We ran HSE06 on an O atom (bonded to 2 Si at 1.63 Å with an angle of 151°; 6.0 Å from the defect's centre; 5.0 Å into the amorphous SiO2 from the other interface) at interstitial H (charge +1; 4.7 Å into the amorphous SiO2 from the interface) in a stack of SiO$_2$/Si(001) at 1.5% biaxial tensile strain (remark: one small model of the interface) and found that its net charge on O from ground-state IAO population analysis is -0.92 e. We ran r2SCAN on near-interfacial V_O defect with one N atom added, a-HfO$_2$ on a-InGa$_3$Zn$_2$O$_8$ (a-InGa$_3$Zn$_2$O$_8$ side of interface 1, d = 0.7 Å) (remark: one site in one model; the glass itself may hold the carrier; includes a wider rearrangement of the stack; an unsure charge correction; the same calculation in HSE06 missed its lab check) and found that its (+5/+3) charge transition level above the a-InGa$_3$Zn$_2$O$_8$ VBM is 1.01 eV. We ran harmonic transition-state theory on r²SCAN+rVV10//rev-vdW-DF2 on the cleavage of AlH(CH$_3$)$_2$Cl* into Al(CH$_3$)$_2$Cl* and H* on Al/Cu-terminated η2-CuAl(001) (setting with b shortest and a longest) (remark: the same calculation in rev-vdW-DF2 missed its lab check on barriers) and found that its decadic logarithm of the forward rate coefficient in s⁻¹ at 200 °C is 5.8, its decadic logarithm of the forward rate coefficient in s⁻¹ at 300 °C is 6.9, its decadic logarithm of the forward rate coefficient in s⁻¹ at 400 °C is 7.7 and its base-10 logarithm of the per-site reverse rate constant in s⁻¹ at 300 °C and unit coverages is 7.2. When an In atom (bonded to 5 O at 2.01 to 2.17 Å) in a-InGaO (In:Ga = 1:1) (quenched structure 7, no defects) is calculated with HSE06 on r²SCAN geometries (remark: such values missed their lab check, which had only other elements; a learned potential made the glass), the ¹¹⁵In NQCC (C_Q) is -178 MHz. We ran HSE06 on F on O's site next to P on Si's site in HfSiO4 (space group I41/amd) (in its lowest form at each charge) (remark: not checked against measurements) and found that its relaxation volume at charge -4, Fermi level at the top of the valence band is 17.8 Å^3, its defect relaxation volume in charge state -4 at E$_F$ = E$_{CBM}$ is 2.0 Å^3, its change in formation energy per unit tensile biaxial strain in the (001) plane for charge state -4 with the Fermi level at the valence band maximum is -228 meV/%, its rate of change of the formation energy with uniaxial-stress tensile strain along [100], q = -4, Fermi energy at the valence band edge, lowest value over orientations is -141 meV/% and its max. dE_f/dε over orientations (uniaxial stress ∥ [100], tensile ε > 0, q = -4, E$_F$ = E$_{VBM}$) is -76 meV/%. When an O atom (neighbours Zn at 1.90 Å (which has 4 O), Zn at 2.02 Å (4 O), In at 2.21 Å (5 O), In at 2.56 Å (6 O)) in reduced-density amorphous InGaZnO$_4$ (ρ = 5.24 g cm⁻³) (quenched configuration 7, free of defects, after an energy-lowering rearrangement, broadening width 1 eV, measured ZnO peak used as the energy calibration standard) is calculated with LAK with a full core hole on r²SCAN geometries (remark: such values missed their lab check; a learned potential made the glass), the O K-edge XANES onset energy at σ = 0.25 Mb is 531.35 eV, the centre of gravity of the oxygen K-edge X-ray absorption spectrum over 528–548 eV is 538.14 eV, the O K-edge XANES peak energy (peak 1 of 2) is 533.2 eV and the energy of the 2nd of 2 peaks in the O K-edge XANES is 537.0 eV. We ran harmonic transition-state theory on optB88-vdW//rev-vdW-DF2 on the reaction CHCHC(CC)CC* → CCHC(CC)CC* + H* on Al/Ru-terminated RuAl(110) (remark: the same calculation in rev-vdW-DF2 missed its lab check on barriers) and found that its decadic logarithm of the forward rate coefficient in s⁻¹ at 200 °C is 11.0, its decadic logarithm of the forward rate coefficient in s⁻¹ at 300 °C is 11.5, its decadic logarithm of the forward rate coefficient in s⁻¹ at 400 °C is 11.8 and its base-10 logarithm of the per-site reverse rate constant in s⁻¹ at 300 °C and unit coverages is 9.1. We ran HSE06 on an O vacancy holding one H in amorphous In-Sn oxide (In:Sn = 5:1) (mean over sites) (remark: a learned potential made the glass; not checked against measurements; in r2SCAN it would probably ionise first at most sites) and found that its min. hopping barrier (single hop), H moving among metals, charge state +1 is 1.62 eV. When Zr(CH3CH(CH2)CH3)Cp2Cl adsorbed on Al-terminated D023-ZrAl3(110) is calculated with rev-vdW-DF2, the net charge of the adsorbed species by Bader analysis is -0.17 e, the work function change upon adsorption at one adsorbate per 2.45 nm² is -0.79 eV and the maximum harmonic vibrational wavenumber of the adsorbate is 3161 cm^-1. When B incorporated on the Mg sublattice paired with the O vacancy in MgO (charge 0, spin 1/2, about Cs symmetry, nucleus: Mg with 5 O at 2.04 to 2.11 Å, 3.9 Å from the atom with the most spin) is calculated with HSE06, the e²qQ/h for ²⁵Mg is 2.34 MHz, the nuclear quadrupole coupling asymmetry η is 0.01, the N↑ − N↓ in the atom's Voronoi cell is 0.112 electrons, the site-projected net spin of s character (PAW sphere) is 0.011 electrons, the l = 1 component of the spin population in the atom's PAW sphere is 0.010 electrons and the d-projected spin magnetization within the atom's PAW sphere is 0.003 electrons. When a Ga atom (bonded to 5 O at 1.85 to 2.01 Å) in amorphous Ga2O3 (defect-free, quenched sample 6) is calculated with r2SCAN (remark: such values missed their lab check; a learned potential made the glass), the nuclear quadrupole coupling constant C_Q of ⁷¹Ga is -18.0 MHz and the asymmetry parameter of the nuclear quadrupole interaction is 0.57. When the gas-phase abstraction Rh(MeCp)(chd) + F → Rh(cyclo[CH2CHCHCHCHCH])(MeCp) + HF (chd: 1,3-cyclohexadiene) is calculated with transition-state theory with Eckart tunneling on ωB97M-V//ωB97X-D3(BJ) (remark: not checked against measurements; in ωB97M-V at 300 °C it's limited by collisions, so only an upper bound; overstated, as the saddle lies below the reactants), the common logarithm of the limiting high-pressure reaction probability per collision at 100 °C is 0.0, the common logarithm of the limiting high-pressure reaction probability per collision at 200 °C is 0.0, the common logarithm of the limiting high-pressure reaction probability per collision at 300 °C is 0.0 and the common logarithm of the limiting high-pressure reaction probability per collision at 400 °C is 0.0. When SiH3Cl adsorbed on Ru/Si-terminated CsCl-type RuSi(110) precovered with 6.2 CO per nm² (supercell area of 0.97 nm²) is calculated with rev-vdW-DF2 (remark: it may split as it lands), the shortest adsorbate-to-substrate Si–Ru bond distance is 2.46 Å, the minimum Si(ads)-Si(surf) bond distance is 2.92 Å, the shortest adsorbate-to-substrate H–Ru bond distance is 1.70 Å, the d$_{max}$(Si-H) within the adsorbate is 1.74 Å and the intra-adsorbate Si–Cl bond length is 2.08 Å. We ran LAK on r²SCAN geometries on an H atom (of a hydroxyl; nearest O at 0.968 and 2.17 Å; its O has Zn at 2.10 Å (which has 5 O), In at 2.21 Å (4 O), In at 2.30 Å (6 O)) at interstitial H (charge -1; as a hydroxyl; nearest metals Zn at 2.4 Å, Zn at 2.7 Å, In at 2.7 Å, In at 2.9 Å and In at 2.9 Å) in amorphous In-Ga-Zn-O (In:Ga:Zn = 3:1:1) (remark: such values missed their lab check, which had only other elements; a learned potential made the glass; metals trap two of the electrons, and in HSE06 such forms are almost never as stable as charge +1; includes a lasting rearrangement of the glass) and found that its electric quadrupole coupling constant C_Q of the ²H nucleus is 0.291 MHz and its asymmetry parameter of the nuclear quadrupole interaction is 0.01. When Pt on Si's site next to Se on Si's site in diamond cubic Si (space group Fd-3m) (net spin 1 μB at charge +1 and 2 μB at charge 0) is calculated with r2SCAN (remark: the spin is unsure; such barriers missed their lab check, and real ones can be far lower), the Marcus barrier for electron capture in charge state +1 is 0.09 eV and the non-radiative hole-capture barrier by Marcus theory, starting from charge state 0 is 0.45 eV. We ran optB86b-vdW on r²SCAN geometries on interstitial vanadium diffusion in TaSi$_2$ (space group P6$_2$22) (remark: not checked against measurements) and found that its migration energy for three-dimensional diffusion is 1.51 eV and its solution energy at the highest saddle point, relative to bulk V is 4.97 eV. When HfO$_2$ (polar orthorhombic, No. 29) doped with Y and W on 12.5% and 6.25% of the cation sites respectively (zero stress, single Hf$_{26}$Y$_4$W$_2$O$_{64}$ SQS, homogeneous polarization switching via the tetragonal phase) is calculated with r2SCAN (remark: not checked against measurements; probably an upper bound), the switching barrier E$_b$ is 32.3 meV per formula unit. We ran LAK on r²SCAN geometries on an O atom (bonded to 3 Ga; 2.85 Å from the defect) at interstitial H (charge +1; as a hydroxyl; nearest metals Zn at 2.3 Å, Ga at 2.4 Å, Zn at 2.5 Å, Ga at 2.7 Å and Ga at 3.2 Å) in a-GaZnO (Ga:Zn = 2:1) (remark: such values missed their lab check; a learned potential made the glass; includes a lasting rearrangement of the glass) and found that its ¹⁷O quadrupolar coupling constant C_Q is 5.79 MHz. When a Ga atom (bonded to 4 O; 3.89 Å from the defect) at an O vacancy (charge +2; the missing O was bonded to 3 In; nearest metals In at 2.4 Å, In at 2.6 Å, In at 2.8 Å, In at 2.8 Å and Ga at 2.9 Å) in amorphous In-Ga oxide (In:Ga = 3:1) is calculated with HSE06 on r²SCAN geometries (remark: such values missed their lab check; a learned potential made the glass), the nuclear quadrupole coupling constant C_Q of ⁷¹Ga is 14.5 MHz. When Ca incorporated on the Zr sublattice paired with Ta incorporated on the Zr sublattice in m-ZrO$_2$ (charge -2, spin 1/2, about C1 symmetry, nucleus: O with 1 Ta at 2.03 Å and 2 Zr at 2.08 to 2.14 Å, 2.03 Å from the atom with the most spin) is calculated with HSE06, the ¹⁷O HFC principal value A$_{ii}$ (lowest in magnitude) is -1.80 MHz, the oxygen-17 hyperfine interaction tensor eigenvalue with the middle absolute value is 5.88 MHz, the ¹⁷O principal hyperfine coupling constant (largest in magnitude) is 7.71 MHz and the A$_{iso}$^core(¹⁷O) is 0.42 MHz. When IrF$_6$ on CO-precovered Ir(111) (5.8 CO/nm²) (supercell area of 1.03 nm²) is calculated with RPBE//rev-vdW-DF2 (remark: the same calculation in rev-vdW-DF2 missed its lab check on clean surfaces), the energy of adsorption (negative = exothermic) is -0.24 eV. When a C atom (in C6H16NSi; bonded to 3 H and C; one of 4 alike) of reacted SiH3(NiPr2) (split into C6H16NSi (on Hf and O) and H (on Hf)) on pristine monoclinic HfO$_2$(001) (adsorbed at an areal density of 0.95/nm²) is calculated with HSE06 ΔSCF on r²SCAN+rVV10 geometries (remark: its lab check passed, but had no case like this; the surface is metastable, as it has a lower form; other products may be lower), the C 1s core-level binding energy (CLBE, from the surface's pre-adsorption vacuum level, aligned to one measured peak) is 290.29 eV. When a Zn atom (bonded to 4 O; 3.74 Å from the defect) at interstitial H (charge -1; as H on metal; nearest metals Zn at 1.7 Å, Ga at 1.7 Å, Zn at 2.7 Å, Zn at 3.0 Å and Zn at 3.1 Å) in amorphous Ga-Zn oxide (Ga:Zn = 1:2) is calculated with LAK on r²SCAN geometries (remark: such values missed their lab check; a learned potential made the glass; usually not the lowest form at this charge), the C_Q(⁶⁷Zn) is 32.5 MHz. When an ordered monolayer of the carboxylic acid C7H5F9O2 (R-COOH → RCOO* + ½ H2, R = 1H,1H,2H,2H-perfluorohexyl) on clean Al(111) (molecules packed at 3.63 per nm², 1 to a cell) is calculated with r²SCAN+rVV10 on rev-vdW-DF2 geometries (remark: this kind of calculation missed its lab check; such changes were mostly too negative; a thicker slab binds a little more weakly), the work function change upon coating is 0.18 eV.